Al3 Au1 Pr1 (space group I4mm, No. 107)
functional: PET-OMat-S (machine-learned potential)
elastic constant C44: 52.38 GPa
Poisson's ratio (Hill average): 0.282
longitudinal speed of sound in a polycrystal: 4.631 km/s
transverse speed of sound in a polycrystal: 2.552 km/s
elastic Debye temperature: 308.6 K

Au1 O2 Rh1 (space group P63/mmc, No. 194)
functional: SevenNet-0 (machine-learned potential)
elastic constant C44: 26.86 GPa
Poisson's ratio (Hill average): 0.414
longitudinal speed of sound in a polycrystal: 4.370 km/s
transverse speed of sound in a polycrystal: 1.673 km/s
elastic Debye temperature: 238.3 K

Al1 Ge1 W1 (space group I4mm, No. 107)
functional: PET-OMat-S (machine-learned potential)
elastic constant C44: 143.8 GPa
Poisson's ratio (Hill average): 0.285

Ti3Sn (space group Pm-3m)
functional: LDA
elastic constant C44: 93.95 GPa
Poisson's ratio (Hill average): 0.399